Calculated properties

r2SCAN+rVV10 run on Zn3STe2 [C222], neutral Te-on-Zn antisite (next to 2 S and 2 Te), 24-atom cell, from the pure elements finished: defect formation energy = 2.37 eV
hybrid DFT (HSE06) run on Sr3Rh7Cu2 [C2/m, #12], V_Cu^{0} defect, 36-atom cell, from the pure elements (remark: doubtful: it includes the strain energy of another functional's geometry) finished: defect formation energy = 1.18 eV
DFT-PBEsol run on SrPd6In6 [C2/m, #12], V_In^{0} defect (site 1 of 3), 26-atom cell, from the pure elements finished: defect formation energy = 0.56 eV
PET-OMat-S (machine-learned potential) run on SrPd4Si [Pmma, #51], V_Si^{0} defect, 24-atom cell, from the pure elements finished: defect formation energy = 2.22 eV
hybrid DFT (HSE06) run on Ag3Al [C2/c], neutral Ag vacancy (next to 8 Ag and 4 Al), 32-atom cell, Ag-rich (remark: doubtful: it includes the strain energy of another functional's geometry) finished: defect formation energy = 0.79 eV
DFT-PBEsol run on CoNi7 [Fm-3m], neutral B interstitial, 32-atom cell, Ni-rich finished: defect formation energy = 0.23 eV
DFT (r2SCAN) run on VW5N6 [P-6m2, #187], v_W^{0} defect (site 3 of 3), 48-atom cell, from the pure elements finished: defect formation energy = -1.33 eV
r2SCAN+rVV10 run on BaSr2CaSe4 [P2/m], neutral Se vacancy (next to 2 Ba, 1 Ca and 3 Sr), 32-atom cell, from the pure elements (remark: doubtful: it includes the strain energy of another functional's geometry) finished: defect formation energy = 5.13 eV
BEEF-vdW run on RhPt2B [Pmmn, #59], V_Rh^{0} defect, 32-atom cell, from the pure elements (remark: doubtful: it includes the strain energy of another functional's geometry) finished: defect formation energy = 0.92 eV
DFT-PBEsol run on Zr10Ga6C [P-31m, #162], V_Zr^{0} defect (site 1 of 3), 34-atom cell, from the pure elements finished: defect formation energy = 2.91 eV
DFT-PBEsol run on Ag9Zn2Al [P4/mmm, #123], Zn_Ag^{0} defect (site 2 of 4), 24-atom cell, from the pure elements (remark: doubtful) finished: defect formation energy = 0.05 eV
HSE06+D3(BJ) run on HfPt4S4Se6 [C2/m, #12], V_Se^{0} defect (site 1 of 3), 30-atom cell, from the pure elements (remark: doubtful: it includes the strain energy of another functional's geometry) finished: defect formation energy = 2.71 eV